Calculated properties

crystal  space group  system  functional  remark  result
amorphous HfO2 on amorphous In2O3  -  Hf atom (bonded to 6 O at 2.01 to 2.60 Å; 2.4 Å from the defect's centre; 0.6 Å into the amorphous HfO2 from the interface) at an O vacancy (charge +2; at the interface) in a stack  PBEsol ΔSCF on HSE06 geometries  atoms' shifts narrowly missed their lab check; one small model of the interface; includes a wider rearrangement of the stack; the frozen core made Hf's shifts 21% too large in test molecules  change in the same atom's Hf 4f binding energy on introducing the defect 0.40 eV; initial-state Hf 4f binding energy shift relative to the same atom in the defect-free structure 0.42 eV; final-state relaxation contribution to the Hf 4f BE shift vs. the same atom with no defect -0.02 eV
HfO2/nitrided-SiO2 gate stack on Si(001)  -  Hf atom (bonded to 7 O at 2.04 to 2.25 Å; 4.9 Å into the amorphous HfO2 from the SiO2/HfO2 interface nearest the channel's lower face) in a stack  PBEsol ΔSCF on HSE06 geometries  atoms' shifts narrowly missed their lab check; one small model of the interface; a final state kept from drawing electrons into an empty level; the frozen core made Hf's shifts 21% too large in test molecules  hafnium 4f binding energy minus its average over the interior of the amorphous HfO2 layer 0.14 eV; initial-state (IS) term of the Hf 4f core-level shift (CLS) with the mean line inside the amorphous HfO2 taken as zero 0.17 eV; ΔBE(Hf 4f) from final-state screening (vs. a-HfO2 interior average) -0.03 eV
hexagonal La2O3  P-3m1, no. 164  H_i-Hf_La associate, charge +2, on the O site with 4 La at 2.37 to 2.45 Å, atom: Hf with 5 O at 2.01 to 2.12 Å and 1 H at 2.51 Å, part of the defect  HSE06 ΔSCF on r2SCAN geometries  such values missed their lab check, which had only other elements; the frozen core may make Hf's shifts 10 to 20% too large  Hf 4f XPS chemical shift vs. Hf on the La site (q = +1) 0.00 eV
amorphous HfO2 on amorphous InGa3Zn2O8  -  Hf atom (bonded to 6 O at 2.01 to 2.25 Å and 1 F at 2.20 Å; bonded to the added F; 0.2 Å into the amorphous HfO2 from the interface) at an O vacancy with added 2 F (charge +2; 1.5 Å into the amorphous HfO2 from the interface) in a stack  PBEsol ΔSCF on HSE06 geometries  atoms' shifts narrowly missed their lab check; one small model of the interface; includes a wider rearrangement of the stack; the frozen core made Hf's shifts 21% too large in test molecules  change in the same atom's Hf 4f binding energy on introducing the defect 0.37 eV; initial-state Hf 4f binding energy shift relative to the same atom in the defect-free structure 0.32 eV; final-state relaxation contribution to the Hf 4f BE shift vs. the same atom with no defect 0.05 eV
amorphous HfO2 on monolayer WS2  -  Hf atom (bonded to 6 O at 2.00 to 2.43 Å and 1 Cl at 2.44 Å; bonded to the added Cl; 2.6 Å into the amorphous HfO2 from the interface) at an O dangling bond (backed by two Hf) with Cl in place of the O (charge 0; 1.0 Å into the amorphous HfO2 from the interface) in a stack  HSE06 ΔSCF on HSE06+D3(BJ) geometries  atoms' shifts narrowly missed their lab check; one small model of the interface; the frozen core made Hf's shifts 21% too large in test molecules  change in the same atom's Hf 4f binding energy on introducing the defect -0.12 eV
amorphous HfO2 layer contacted on both sides by Pt(111)  -  Hf atom (bonded to 6 O at 2.04 to 2.50 Å and 1 N at 2.22 Å; bonded to the added N; 3.0 Å into the amorphous HfO2 from the electrode's outer plane) at interstitial N (0.9 Å outside the electrode's outer plane) in a stack  r2SCAN ΔSCF  atoms' shifts narrowly missed their lab check; one small model of the interface; the stack has a lower, rebuilt form; the shift's zero is unsure by a few tenths of an eV; the frozen core made Hf's shifts 21% too large in test molecules  Hf 4f CLS vs. the mean BE 3–5.5 Å from the metal in defect-free a-HfO2 -0.32 eV
monoclinic HfO2(001) on amorphous SiO2  -  Hf atom (bonded to 6 O at 2.10 to 2.60 Å and 1 Hf at 3.56 Å; 1.8 Å from the defect's centre; 6.4 Å into the monoclinic HfO2 from the other interface) at an O vacancy (charge -2; 5.9 Å into the monoclinic HfO2 from the interface) in a stack  PBEsol ΔSCF on HSE06 geometries  atoms' shifts narrowly missed their lab check; one small model of the interface; the frozen core made Hf's shifts 21% too large in test molecules  change in the same atom's Hf 4f binding energy on introducing the defect -1.59 eV; initial-state Hf 4f binding energy shift relative to the same atom in the defect-free structure -0.73 eV; final-state relaxation contribution to the Hf 4f BE shift vs. the same atom with no defect -0.86 eV
all-amorphous HfO2-on-Al2O3 stack  -  Hf atom (bonded to 6 O at 2.07 to 2.37 Å; 2.5 Å from the defect's centre; 3.5 Å into the amorphous HfO2 from the interface) at an O vacancy (charge -2; spin moment 2 μB; 5.1 Å into the amorphous HfO2 from the interface) in a stack  r2SCAN ΔSCF on HSE06 geometries  atoms' shifts narrowly missed their lab check; one small model of the interface; the mean of any spin-split line; includes a wider rearrangement of the stack; the frozen core made Hf's shifts 21% too large in test molecules  change in the same atom's Hf 4f binding energy on introducing the defect -2.04 eV
amorphous HfO2 on amorphous InGaZnO4  -  Hf atom (bonded to 6 O at 2.03 to 2.22 Å; bonded to the added O; 0.6 Å into the amorphous HfO2 from the interface) at interstitial O (charge -2; 1.1 Å into the amorphous InGaZnO4 from the interface) in a stack  PBEsol ΔSCF on HSE06 geometries  atoms' shifts narrowly missed their lab check; one small model of the interface; includes a wider rearrangement of the stack; atoms move off their sites; the frozen core made Hf's shifts 21% too large in test molecules  change in the same atom's Hf 4f binding energy on introducing the defect -0.92 eV; initial-state Hf 4f binding energy shift relative to the same atom in the defect-free structure -0.94 eV; final-state relaxation contribution to the Hf 4f BE shift vs. the same atom with no defect 0.02 eV
m-HfO2(010) with TiN(001) top and bottom electrodes and 3.7 additional O atoms per nm²  -  Hf atom (bonded to 6 O at 1.99 to 2.27 Å; 3.4 Å from the defect's centre; 3.5 Å into the monoclinic HfO2(010) from the electrode's outer plane) at La on Hf's site (2.8 Å into the monoclinic HfO2(010) from the electrode's outer plane) in a stack  PBEsol ΔSCF on r2SCAN geometries  atoms' shifts narrowly missed their lab check; one small model of the interface; the frozen core made Hf's shifts 21% too large in test molecules  change in the same atom's Hf 4f binding energy on introducing the defect -0.33 eV; initial-state Hf 4f binding energy shift relative to the same atom in the defect-free structure -0.37 eV; final-state relaxation contribution to the Hf 4f BE shift vs. the same atom with no defect 0.04 eV